Computed values

Within diffusion Monte Carlo on cohesion (with LDA's fixed nodes), Si3B22C4 [Cm] is found to have a DMC cohesive energy of 6.12 eV atom⁻¹. Within r2SCAN meta-GGA, CuPd<sub>2</sub>F<sub>6</sub> [P2<sub>1</sub>/c] is found to have a theoretical smallest direct gap of 1.19 eV. Within r2SCAN+rVV10, Sr<sub>3</sub>MgAs<sub>6</sub>O<sub>18</sub>I<sub>2</sub> [P3] is found to have a compression modulus of 59 GPa. Within r2SCAN meta-GGA, MnCoNi<sub>2</sub>Ge<sub>2</sub> [Pmma] is found to have a density of 8.62 g/cc, an E<sub>compound</sub> − E<sub>competing</sub> phases of 122 meV/atom, an atomization energy per atom of 4.34 eV atom⁻¹ and a D(E<sub>F</sub>) of 0.55 per eV per atom. Within r2SCAN meta-GGA, SrAgNbO4 [Cccm] is found to have a density of 5.48 g/cc, an E<sub>compound</sub> − E<sub>competing</sub> phases of 42 meV/atom and an atomization energy per atom of 5.71 eV atom⁻¹. Within r2SCAN+rVV10, Y2Te2S [Pnma] is found to have a cell volume per atom of 27.0 Å^3/atom. LiFe<sub>2</sub>TcO<sub>6</sub> [P1] was studied in r2SCAN+U, where its shear elastic modulus equals 70 GPa and its Young's modulus E equals 181 GPa. Within r2SCAN meta-GGA, Na2CdSiO4 [Pc] is found to have a density of 3.80 g/cc, an E<sub>compound</sub> − E<sub>competing</sub> phases of 5 meV/atom and an atomization energy per atom of 4.62 eV atom⁻¹. Within r2SCAN meta-GGA, Ti9N [Cmmm] is found to have a maximum local magnetic moment of 0.42 Bohr magnetons, a saturation magnetic polarisation J<sub>s</sub> of 0.00 T, a spin polarization ratio at the Fermi energy (absolute value) of 0.00 % and an energy of the lowest non-ferromagnetic order relative to the ferromagnetic state of -6 meV per magnetic atom. AgSbTeS [C2/m] was studied in HSE06 hybrid DFT, where its theoretical band-gap energy equals 1.25 eV. BaSrZr<sub>2</sub>O<sub>6</sub> [Imm2] was studied in r2SCAN meta-GGA, where its magnetic moment equals 0.00 Bohr magnetons per atom. CaBi<sub>2</sub>TeSe<sub>3</sub> [P3m1] was studied in r2SCAN meta-GGA, where its magnetic moment equals 0.00 Bohr magnetons per atom. CuB₂O₄ [C2/c] was studied in r2SCAN+U, where its maximum local magnetic moment equals 0.74 Bohr magnetons, its saturation magnetic polarisation J<sub>s</sub> equals 0.00 T and its energy of the lowest non-ferromagnetic order relative to the ferromagnetic state equals -9 meV per magnetic atom. The (001) surface of Fe3CoAl4 [P4/mmm] was studied in r2SCAN meta-GGA, where its surface energy equals 2.66 J m-2. Within r2SCAN+rVV10, CuWF8 [P-1] is found to have a cell volume per atom of 13.2 Å^3/atom. Within r2SCAN+DMFT at 600 K, Al2VO4 [P4122] (double counting: following, bands: r2scan, kelvin: 600) is found to have a percentage of magnetic-ion-derived states at the poorer edge of the DMFT gap E<sub>g</sub>, reported as 0 if E<sub>g</sub> is zero or set by a wide band of 83 %. Within r2SCAN meta-GGA, In<sub>2</sub>WN<sub>2</sub> [R-3m] is found to have a cell volume per atom of 15.7 Å^3/atom. Within r2SCAN meta-GGA, BaCaPtAs<sub>2</sub> [P6<sub>3</sub>mc] is found to have a magnetic moment of 0.00 Bohr magnetons per atom. B<sub>6</sub>O<sub>3</sub>N<sub>4</sub> [Fdd2] was studied in r2SCAN meta-GGA, where its compression modulus equals 88 GPa. MoCoNi₂O₆ [No. 33] was studied in r2SCAN+U, where its maximum local magnetic moment equals 2.45 Bohr magnetons, its saturation magnetic polarisation J<sub>s</sub> equals 0.00 T and its energy of the lowest non-ferromagnetic order relative to the ferromagnetic state equals -25 meV per magnetic atom. MnFe<sub>6</sub>In<sub>4</sub>GaO<sub>18</sub> [Pnnm] was studied in r2SCAN+U+rVV10, where its density equals 5.91 g/cc and its E<sub>compound</sub> − E<sub>competing</sub> phases equals 48 meV/atom. Within r2SCAN meta-GGA, YCo [P6<sub>3</sub>/mmc] is found to have a cell volume per atom of 20.9 Å^3/atom. CaAl<sub>2</sub>HfO<sub>6</sub> [Pbca] was studied in r2SCAN meta-GGA, where its cell volume per atom equals 12.4 Å^3/atom. AcAgO<sub>2</sub> [R-3m] was studied in r2SCAN meta-GGA, where its magnetic moment equals 0.00 Bohr magnetons per atom. Within r2SCAN meta-GGA, Li<sub>3</sub>WO<sub>4</sub>(OH) [P6<sub>3</sub>mc] is found to have a shear elastic modulus of 19 GPa and a Young's modulus E of 49 GPa. ZnGa<sub>2</sub>GeN<sub>4</sub> [Pmn2<sub>1</sub>] was studied in r2SCAN meta-GGA, where its magnetic moment equals 0.00 Bohr magnetons per atom. Within r2SCAN meta-GGA, ReN [P6<sub>3</sub>/mmc] is found to have a formation energy of 0.33 eV atom⁻¹. Within r2SCAN meta-GGA, LaCu5Si [Cmcm] is found to have a cell volume per atom of 14.9 Å^3/atom. Sc<sub>3</sub>In<sub>2</sub>N<sub>5</sub> [Cmmm] was studied in r2SCAN meta-GGA, where its magnetic moment equals 0.00 Bohr magnetons per atom. Within r2SCAN+U, Li<sub>3</sub>MnO<sub>4</sub> [Pmn2<sub>1</sub>] (remark: the magnetic order is undecided) is found to have a maximum local magnetic moment of 1.58 Bohr magnetons, a saturation magnetic polarisation J<sub>s</sub> of 0.28 T and an energy of the lowest non-ferromagnetic order relative to the ferromagnetic state of 0.0 meV per magnetic atom. NaSr<sub>3</sub>Nb<sub>6</sub>W<sub>3</sub>Te<sub>3</sub>O<sub>36</sub> [P-3m1] was studied in r2SCAN meta-GGA, where its theoretical band-gap energy equals 0.00 eV. Cd<sub>5</sub>Fe<sub>18</sub>O<sub>32</sub> [R3m] was studied in r2SCAN+U, where its density equals 5.39 g/cc and its E<sub>compound</sub> − E<sub>competing</sub> phases equals 51 meV/atom.